First-principles data

Calculations on an O atom (bonded to 1 In, 2 Ga and 1 Zn at 1.91 to 2.39 Å) in underdense amorphous InGaZnO4 of density 5.53 g/cm³ (defect-free quenched configuration #5) with r2SCAN meta-GGA (remark: such values missed their lab check; a learned potential made the glass) yield an oxygen-17 quadrupolar coupling C_Q of -2.13 MHz and a η (EFG) of 0.77. With DFT (PBEsol), we obtain for Mo self-diffusion along the Σ13 (510)[001] symmetric tilt grain boundary in bcc Mo (remark: the same calculation in r2SCAN missed its lab check) a [001] diffusion activation energy, migration plus any defect formation of 1.91 eV. Calculations on CH4 adsorbed on amorphous SiO2 with 4.1 OH per nm² (coverage 0.69 per nm², intact) with HSE06-D3//r2SCAN+rVV10 (remark: the same calculation in r2SCAN+rVV10 missed its lab check; one small patch, and a learned potential made the glass; the surface is metastable, as it has a lower form) yield a binding energy to the surface (negative if bound) of -0.24 eV. With one-shot HSE06 on r2SCAN+rVV10 orbitals and geometries, we obtain for a freestanding Hf0.5Zr0.5O2 membrane with (101) faces and 6 cation layers, derived from the tetragonal P42/nmc polymorph (indices defined for lattice constants 3.6, 3.6, 5.2 Å, hafnium and zirconium occupying alternate planes, double-sided adsorption with 2 H2O per side in a 45 Å² cell) (remark: not checked against measurements; sensitive to the arrangement of H) a Δ(E_vac − E_VBM) relative to the bare film (bulk VBM, mean of the two faces) of -0.53 eV.